Computed values

Within r2SCAN meta-GGA, La2CrPt3As4 (P-4m2) is found to have an unsigned on-site spin magnetic moment (Cr, w/ SOC) of 3.50 μB.
NpTl2RbBr6 (P21/c) was studied in r²SCAN+U, where its unsigned on-site spin magnetic moment (Np, w/ SOC) equals 3.65 μB and its net spin moment with SOC equals 3.88 μB per formula unit.
Within r2SCAN meta-GGA, AuV2Ta2C3 (P63/mmc) is found to have an unsigned on-site spin magnetic moment (V, w/ SOC) of 0.52 μB.
Within r²SCAN+U, OsCrLi4O6 (C2) is found to have an unsigned on-site spin magnetic moment (Cr, w/ SOC) of 2.39 μB and an unsigned on-site spin magnetic moment (Os, w/ SOC) of 1.32 μB.
Zn3AuCo2 (Cmmm) was studied in r2SCAN meta-GGA, where its unsigned on-site spin magnetic moment (Co, w/ SOC) equals 1.65 μB and its net spin moment with SOC equals 3.05 μB per formula unit.
Cu2PbF6 (C2/m) was studied in r²SCAN+U, where its unsigned on-site spin magnetic moment (Cu, w/ SOC) equals 0.80 μB.
Within r²SCAN+U, NpY2CeO8 (Pmmm) is found to have an unsigned on-site spin magnetic moment (Np, w/ SOC) of 1.06 μB and a net spin moment with SOC of 0.97 μB per formula unit.
Within r²SCAN+U, ordered Sr2FeW0.5Mo0.5O6 (P-1) is found to have an unsigned on-site spin magnetic moment (Fe, w/ SOC) of 3.88 μB and an unsigned on-site spin magnetic moment (Mo, w/ SOC) of 0.91 μB.